First-principles data

## Ba3AlAs3 (space group Cmce)
r²SCAN+rVV10 results
mean electron mass: 0.71 electron masses

## CaRhN (space group P42/mmc, #131)
r2SCAN meta-GGA results
remark: metallic, and in good metals electrons carry most of the heat
bulk over shear modulus: 2.04
longitudinal sound speed: 5.78 km/s
transverse sound speed: 3.15 km/s
mean sound speed: 3.51 km/s
Debye temperature: 413 K
minimum lattice thermal conductivity: 1.1 W/(m K)

## La2ScAg3Sn4 (space group P-4m2)
r2SCAN meta-GGA results
wavelength (dip in reflectance): 720 nm
reflectance (dip in reflectance): 50 %

## ThIr5 (space group P6/mmm)
r2SCAN meta-GGA results
calculated band gap with spin-orbit coupling: 0.00 eV
observed: band gap 0 eV (D2_d, a metal, no gap)

## Rb2Au2TiS4 (space group P42/mcm, #132)
r²SCAN+rVV10 results
mean Bader basin volume (Rb): 26.7 Å³
mean Bader basin volume (Au): 24.8 Å³
mean Bader basin volume (Ti): 9.5 Å³
mean Bader basin volume (S): 27.9 Å³

## K3Ce3InSe8 (space group R-3m, #166)
r²SCAN+rVV10 results
states at the Fermi level: 0.95 per eV per atom

## CuMnPdO4 (space group Imma, #74)
r²SCAN+U results
shear modulus: 48.6 GPa
Young's modulus: 133 GPa
Poisson ratio: 0.37
density: 6.25 g/cm³
hydrostatic bulk modulus: 164 GPa
universal anisotropy index: 0.48

## Y6Pt13Al4 (space group Im-3m, #229)
r2SCAN meta-GGA results
states at Fermi level with spin-orbit coupling: 0.27 per eV per atom
cohesive energy with spin-orbit coupling: 5.85 eV/atom